DFT results

We ran DFT (PBEsol) on a (11-20)-oriented surface of PbMgSSe (space group R3m) (6.0 Å film) and found that its mean nearest-neighbour distance is 2.580 Å, its height difference between the highest and lowest nuclei in the film is 4.294 Å and its minimum distance between any two atoms is 2.428 Å.
We ran SevenNet-l3i5 (machine-learned potential) on a (010)-oriented surface of ordered In0.4Ga0.4Al0.2As (space group Cm) (8.2 Å film) and found that its surface energy γ is 0.50 J/m².
We ran DFT (PBE) on neutral O in an interstitial position in MnB2 (manganese diboride) (space group P6/mmm) (24-atom cell, Mn-rich) (remark: doubtful: it includes the strain energy of another functional's geometry) and found that its E_f is 4.41 eV.
When a neutral Sr monovacancy in Sr2ZrSnO6 (space group I4/m) (30-atom cell) is calculated with RPBE, the M_tot per cell is 2 Bohr magnetons and the largest local spin magnetic moment μ_spin is 0.182 Bohr magnetons.